B-Ta2O5 (C2/c), B on O's site, on the 8f site with 2 Ta neighbours at a mean 1.92 Å, with the pure elements as reservoirs by hybrid DFT (HSE06) (remark: not checked against measurements) => formation energy with Fermi level at valence band top (charge +3) -4.80 eV
trigonal lithium metaniobate, point defect Fe_Li, in the growth that favours it most, with chemical potentials relative to the elements of 0 eV for Fe and -2.33 eV for Li by r2SCAN with HSE06 band edges (remark: the defect may not keep this charge in a larger cell; not checked against measurements) => formation energy with Fermi level at valence band top (charge -3) 15.61 eV
α-tellurium(IV) oxide, point defect Rh_Te, in the growth that favours it most, with chemical potentials relative to the elements of -0.32 eV for Rh and -0.61 eV for Te by r2SCAN with HSE06 band edges (remark: not checked against measurements) => formation energy with Fermi level at valence band top (charge -2) 6.54 eV, formation energy with Fermi level at valence band top (charge -3) 9.41 eV, formation energy with Fermi level at valence band top (charge -4) 13.39 eV, formation energy with Fermi level in mid gap 1.93 eV
Al7BN8 (Cm), point defect Ar_i, an ordered alloy, in the growth that favours it most, with chemical potentials relative to the elements of 0 eV for Ar by r2SCAN with HSE06 band edges (remark: a lower state may be missing; the guest may have taken a host atom's site; not checked against measurements) => formation energy with Fermi level at valence band top (charge +2) 3.15 eV
ceria (ceric oxide), point defect Be_Ce, in the growth that favours it most, with chemical potentials relative to the elements of -4.85 eV for Be and -8.97 eV for Ce by r2SCAN with HSE06 band edges (remark: not checked against measurements) => formation energy with Fermi level at valence band top (charge +4) 0.01 eV, formation energy with Fermi level at valence band top (charge +3) 0.83 eV, formation energy with Fermi level at valence band top (charge +2) 1.75 eV, formation energy with Fermi level at valence band top (charge +1) 3.73 eV, formation energy with Fermi level at valence band top (charge 0) 5.16 eV, formation energy with Fermi level at valence band top (charge -1) 7.25 eV
ordered ZnSe0.25S0.75 (P-43m), point defect C_S, an ordered alloy, with the pure elements as reservoirs by hybrid DFT (HSE06) (remark: not checked against measurements) => formation energy with Fermi level at valence band top (charge -1) 7.41 eV, formation energy with Fermi level at valence band top (charge -2) 9.24 eV
cristobalite-like GeSe2 (I-42d), Cr on Ge's site, in the growth that favours it most, with chemical potentials relative to the elements of -2.11 eV for Cr and -0.9 eV for Ge by r2SCAN+rVV10 with HSE06 band edges (remark: the defect may not keep this charge in a larger cell; an unsure finite-size correction; not checked against measurements) => formation energy with Fermi level at valence band top (charge -4) 10.02 eV
ordered Mg0.125Zn0.875Se (F-43m), point defect Be_Zn, an ordered alloy, on the 24g site with 4 Se neighbours at a mean 2.46 Å, in the growth that favours it most, with chemical potentials relative to the elements of -0.17 eV for Be and 0 eV for Zn by r2SCAN with HSE06 band edges (remark: not checked against measurements) => formation energy with Fermi level at valence band top (charge +2) 0.98 eV, formation energy with Fermi level at valence band top (charge 0) 0.22 eV, formation energy with Fermi level in mid gap 0.22 eV
3R-MoS2 (R3m), Ce on Mo's site, in the growth that favours it most, with chemical potentials relative to the elements of -6.04 eV for Ce and -2.77 eV for Mo by r2SCAN+rVV10 with HSE06 band edges (remark: not converged with the cell's size; a lower state may be missing; not checked against measurements) => formation energy with Fermi level at valence band top (charge 0) 4.40 eV
ordered GeSe0.25S0.75 (P-1), point defect Re_Ge, an ordered alloy, on the 2i site with 2 S + 1 Se neighbours at a mean 2.48 Å, with chemical potentials relative to the elements of 0 eV for Re and 0 eV for Ge by r2SCAN+rVV10 with HSE06 band edges (remark: not checked against measurements) => formation energy with Fermi level at valence band top (charge +2) 1.55 eV, formation energy with Fermi level at valence band top (charge +1) 1.51 eV, formation energy with Fermi level at valence band top (charge 0) 1.79 eV, formation energy with Fermi level at valence band top (charge -1) 2.39 eV, formation energy with Fermi level in mid gap 1.58 eV
rocksalt lead monoselenide (Fm-3m), point defect Pd_i, in the growth that favours it most, with chemical potentials relative to the elements of -0.19 eV for Pd by r2SCAN+rVV10 with HSE06 band edges (remark: a lower state may be missing; not checked against measurements) => formation energy with Fermi level at valence band top (charge +2) 1.50 eV, formation energy with Fermi level at valence band top (charge 0) 1.01 eV, formation energy with Fermi level in mid gap 1.01 eV
tetragonal rutile tin(IV) oxide, point defect As_O, in the growth that favours it most, with chemical potentials relative to the elements of -0.01 eV for As and -2.73 eV for O by r2SCAN with HSE06 band edges (remark: an unsure finite-size correction; not checked against measurements) => formation energy with Fermi level at valence band top (charge +7) -5.76 eV, formation energy with Fermi level at valence band top (charge +5) -6.46 eV, formation energy with Fermi level in mid gap 0.67 eV
monoclinic gallium sesquioxide, point defect Ir_Ga, on the 4i site with 6 O neighbours at a mean 2.00 Å, with the pure elements as reservoirs by hybrid DFT (HSE06) (remark: a hybrid suits this metal reservoir poorly; not checked against measurements) => formation energy with Fermi level at valence band top (charge +2) 0.13 eV
ordered In0.25Al0.75P (P-43m), point defect Ca_Al, an ordered alloy, in the growth that favours it most, with chemical potentials relative to the elements of -2.4 eV for Ca and -1.25 eV for Al by r2SCAN with HSE06 band edges (remark: not converged with the cell's size; not checked against measurements) => formation energy with Fermi level at valence band top (charge -1) 3.04 eV, formation energy with Fermi level in mid gap 1.84 eV
InAl3As4 (P-43m), Y on In's site, an ordered alloy, in the growth that favours it most, with chemical potentials relative to the elements of -2.86 eV for Y and 0 eV for In by r2SCAN with HSE06 band edges (remark: the defect may not keep this charge in a larger cell; not checked against measurements) => formation energy with Fermi level at valence band top (charge +1) 2.45 eV, formation energy with Fermi level at valence band top (charge -1) 4.58 eV
ferroelectric strontium bismuth tantalum oxide, point defect Cd_Sr, in the growth that favours it most, with chemical potentials relative to the elements of -1.42 eV for Cd and -6.05 eV for Sr by r2SCAN with HSE06 band edges (remark: not checked against measurements) => formation energy with Fermi level at valence band top (charge 0) 0.34 eV, formation energy with Fermi level in mid gap 0.34 eV